In2O3 in the amorphous state, O atom (bonded to 3 In; 3.67 Å from the defect) at interstitial H (charge -1; as a hydroxyl; nearest metals In at 2.5 Å, In at 2.5 Å, In at 2.6 Å, In at 2.8 Å and In at 2.8 Å)
functional: LAK on r2SCAN geometries
remark: such values missed their lab check; a learned potential made the glass; it may ionize in a larger cell; metals trap two of the electrons, and in HSE06 such forms are almost never as stable as charge +1; includes a lasting rearrangement of the glass
quadrupole coupling C_Q of ¹⁷O: 4.39 MHz

uncharged aqueous species [Cd(C6H4O2)(H2O)3], distorted square pyramidal, singlet, ligand bound by 2 phenolic O; ligand, in any protonation state: catecholate
functional: ωB97M-V/SMD//B3LYP-D4 with no outer waters
HOMO energy: -7.024 eV
LUMO energy (may be a diffuse state): 0.439 eV
continuum solvation energy: -228.8 kJ/mol
dipole moment: 17.59 D

tetragonal YAg2 intermetallic [#139], r2SCAN structure
functional: GGA-PBEsol
mean Fermi velocity: 6.66 ×10⁵ m/s

breakup of adsorbed SiOC(CF3)(CHC(CF3)(O)) into surface-bound hfac and one Si adatom on the iridium (111) surface, hfac: hexafluoroacetylacetonate
functional: harmonic transition-state theory on r2SCAN+rVV10//rev-vdW-DF2
remark: the same calculation in rev-vdW-DF2 missed its lab check on barriers
log10 of the forward rate constant in s⁻¹ (200 °C): 3.4
log10 of the forward rate constant in s⁻¹ (300 °C): 5.1
log10 of the forward rate constant in s⁻¹ (400 °C): 6.4
log10 of the backward rate constant in s⁻¹ (300 °C, per site at unit coverages): 8.1

SiO2 in the amorphous state, one NH3 molecule, at one cell's bottleneck, in a ring of 12 Si and 12 O atoms, centred 2.2 Å from the nearest atom of the undisturbed glass, closest contact H to O 2.10 Å
functional: transition-state theory on r2SCAN+rVV10
remark: not checked against measurements; a learned potential made the glass; may hold only below about 10^3 Pa; a lower path may be missing; uncertain by an order of magnitude or more; a real film may be far more permeable
log10 of the permeability in mol/(m s Pa) (that cell's, dilute gas, 25 °C): -24.0

4-formula-unit perovskite SrTiO3 cell containing 1 Mg in place of Ti and 1 vacant O site, lowest arrangement found, stress-free, space group Pm, pseudocubic axes a ≤ b ≤ c
functional: GGA-PBEsol
remark: the same calculation in PBEsol on the r2SCAN+rVV10 structure missed its lab check
optical permittivity along a: 5.09
optical permittivity along b: 5.07
optical permittivity along c: 4.96

InGaZnO4 in a low-density amorphous state at 4.75 g/cm³, O atom (bonded to 1 Ga and 2 Zn; 3.59 Å from the defect) at interstitial H (charge +1; as a hydroxyl; nearest metals Zn at 2.4 Å, In at 2.5 Å, Zn at 2.8 Å, Zn at 2.9 Å and Ga at 3.2 Å)
functional: LAK on r2SCAN geometries
remark: such values missed their lab check; a learned potential made the glass; includes a lasting rearrangement of the glass
quadrupole coupling C_Q of ¹⁷O: 4.75 MHz

gas-phase dissociation Ti(SiH3)(OMe)3 → Ti(SiH3)(OMe)2 + OCH3
functional: PBE0-D3(BJ)//ωB97X-D3(BJ)
remark: not checked against measurements
bond dissociation energy at 0 K: 4.19 eV

bond scission of adsorbed Mo(OH) that gives MoO* and H* on molybdenum (111)
functional: optB88-vdW//rev-vdW-DF2
remark: the same calculation in rev-vdW-DF2 missed its lab check
activation barrier from the adsorbed reactant: 1.07 eV

amorphous In-Ga-Zn oxide (In:Ga:Zn = 10:1:1), In atom (bonded to 6 O at 2.11 to 2.23 Å), defect-free, quenched sample 3
functional: HSE06 on r2SCAN geometries
remark: such values missed their lab check, which had only other elements; a learned potential made the glass
quadrupole coupling C_Q of ¹¹⁵In: 154 MHz

reaction Ru(dmbd)(CO)3(g) + 5/4 CH3CH2OH(g) → Ru(s) + 5/4 dmbd(g) + 5/4 CH3CHO(g) + 3/2 CO2(g), dmbd: 2,3-dimethylbutadiene
functional: CCSD(T) with measured sublimation enthalpies
reaction enthalpy at 298 K: 0.33 eV

alpha-aluminum oxide, carbon atom occupying an aluminum lattice site paired with an yttrium atom occupying an aluminum lattice site, charge +1, C1 symmetry, atom: the defect's C, with 3 O as neighbours
functional: r²SCAN
on-site force constant (stiffest axis, with all other atoms held): 69.5 eV/Å²
on-site force constant (middle axis, with all other atoms held): 67.8 eV/Å²
on-site force constant (softest axis, with all other atoms held): 22.6 eV/Å²

the aqueous cleavage of the B-O bond of B(OH)2-OSi(OH)3 (a cluster model of borosilicate glass) by H3PO4, 2 further explicit waters, etchant at 1 mol/L, associative path
functional: ωB97M-V/SMD//B3LYP-D4
remark: this method missed its lab check; in ωB97M-V/SMD it lies below a neighboring minimum, so is no barrier from that side
Gibbs energy of the second transition state relative to the separated reactants (H transfer, 25 °C): 44.0 kJ/mol

dissociation of adsorbed SiHF into adsorbed SiH and F on the Si-terminated (111) surface of C54-phase TiSi2 with 17.6 preadsorbed Si atoms per nm², 1.36 nm² cell
functional: harmonic transition-state theory on rev-vdW-DF2
remark: this method missed its lab check on clean surfaces' barriers; the surface itself rearranges; the layer rearranges into a lower form than its reference; an adsorbed state may be short-lived; the layer has a lower arrangement that the search missed; the search may have missed a lower arrangement of the layer
log10 of the backward rate constant in s⁻¹ (300 °C, per site at unit coverages): 3.5

amorphous Si3N4 with surface densities of 4.3 NH2 and 4.3 NH per nm², (cyclopentadienyl)tris(dimethylamido)hafnium adsorbed on a full inhibitor layer of butylamine (bound by BuNH2 → C4H11N*; 1.7 per nm²), 1.16 nm² cell, gas at 10 Pa
functional: transition-state theory on optB88-vdW//r2SCAN+rVV10
remark: not checked against measurements; one patch of a glass that a learned potential made; the slab has a lower form; with estimated vibrations
log10 of the equilibrium fractional coverage by the intact molecule, ignoring reactions (250 °C): -3.2

tetragonal hafnium silicate (HfSiO4) [#141], nitrogen atom occupying an oxygen lattice site paired with an oxygen vacancy, charge +2, spin 1/2, about Cs symmetry, nucleus: O with 1 Si at 1.63 Å and 2 Hf at 2.09 to 2.35 Å, 2.91 Å from the atom with the most spin, mean of 2 alike
functional: HSE
isotropic ¹⁷O hyperfine coupling a: -5.16 MHz
axial ¹⁷O hyperfine coupling b (A∥ = a + 2b): -2.55 MHz
quadrupole coupling eQVzz/h of ¹⁷O: -2.84 MHz
field-gradient asymmetry η: 0.87
net spin on the atom (in its Voronoi cell): 0.014 electrons
net s spin on the atom (in its PAW sphere): 0.001 electrons

the aqueous cleavage of the Si-O bond of SiF2-O in the ring SiF2O(SiH2O)2 (a cluster model of strained SiO2) by HF2⁻, 3 further explicit waters, etchant at 1 mol/L, associative path
functional: ωB97M-V/C-PCM//B3LYP-D4
remark: this method missed its lab check
Gibbs energy of the third intermediate relative to the separated reactants (adduct, 25 °C): 9.3 kJ/mol
Gibbs energy of the fourth transition state relative to the separated reactants (Si-O breaks and H transfer, 25 °C): 11.2 kJ/mol
Gibbs energy of the product complex relative to the separated reactants (25 °C): -31.6 kJ/mol

bare Co(0001), O atom (in C5O5W; bonded to C, and to Co of the surface; O-C 1.21 Å, O-surface Co 2.15 Å) of reacted W(CO)6 (split into C5O5W (on Co) and CO (on Co)), coverage 1.19 per nm²
functional: r2SCAN+rVV10
remark: other products may be lower
height above the adsorbate-free surface's top heavy atom: 2.1 Å

SiCl3(ads) on HfSi(210) (Si-term., b < c < a)
functional: RPBE//rev-vdW-DF2
remark: the same calculation in rev-vdW-DF2 missed its lab check
formation energy (against HCl(g), SiH4(g) and H2(g)): -2.95 eV

an isolated pair of neutral Al and Pd atoms, lowest electronic state found, spin-unrestricted
functional: scalar-relativistic r2SCAN
net number of unpaired spins (1.1 Å apart): 1
net number of unpaired spins (1.2 Å apart): 1
net number of unpaired spins (1.3 Å apart): 1
net number of unpaired spins (1.4 Å apart): 1
net number of unpaired spins (1.5 Å apart): 1
net number of unpaired spins (1.6 Å apart): 1

a 2-atom W cluster on TiN(111), with a full layer of NH in the places of the next N, lowest flat-lying form
functional: r2SCAN+rVV10
remark: an idealized termination
shortest W-W distance within the cluster: 2.55 Å
shortest distance to a surface N atom: 1.90 Å
net Bader charge on the cluster: 1.89 e
net Hirshfeld spin moment on the cluster: 0.0 μB
adhesion energy against the free cluster frozen in this shape (positive if bound): 6.28 eV

diamond cubic silicon, carbon substitutional paired with oxygen at an interstitial site, charge 0, Cs symmetry, local vibrational mode: the 3rd highest of 5
functional: RPBE at r2SCAN's lattice
harmonic wavenumber (64-site cell, one k-point): 607 cm-1

bare W(110), reaction [C2H5S]* + MoCl5 → Cl* + [C2H5S]MoCl4 at a full inhibitor layer of ethanethiol (bound by EtSH → C2H5S* + ½ H2; 6.1 per nm²), 1.48 nm² cell
functional: r2SCAN+rVV10
remark: not checked against measurements
transition-state energy (relative to the separated reactants): -0.19 eV
reaction energy (from the separated reactants to the adsorbed products): -0.40 eV
reaction energy (from the separated reactants to the separated products): 1.08 eV

process TiF2(NH3)(g) + e⁻ → TiF(NH3)(g) + F⁺(g) + 2e⁻
functional: PBE0-D3(BJ)//ωB97X-D3(BJ)
remark: not checked against measurements; a ground state's spin is unsure
thermochemical threshold energy at 0 K: 23.94 eV